Computed values

trigonal BaAuP (P-3m1, No. 164) by r2SCAN → DOS within ~0.4 eV of EF 0.128 states/eV per atom